DFT results

We ran r²SCAN on Sc6Sb3TeSe2 (C2/m) and found that its electric field gradient Vzz at Te is -3.30 ×10²¹ V/m², its Te-site field-gradient asymmetry parameter is 0.05, its electric field gradient Vzz at Se is -1.60 ×10²¹ V/m² and its Se-site field-gradient asymmetry parameter is 0.30. We ran r2SCAN+rVV10 on C14H17N3O3 (P-1) and found that its mean atoms-in-molecules (AIM) charge on C is 0.15 e, its mean atoms-in-molecules (AIM) charge on H is 0.07 e, its mean atoms-in-molecules (AIM) charge on O is -0.72 e and its mean atoms-in-molecules (AIM) charge on N is -0.39 e. When Ba5Rh2Ag (#140) is calculated with r²SCAN, the enthalpy of formation is -0.22 eV per atom. We ran r2SCAN+U on La3YbCu2O8 (#99) and found that its volume per atom is 13.7 Å³ per atom.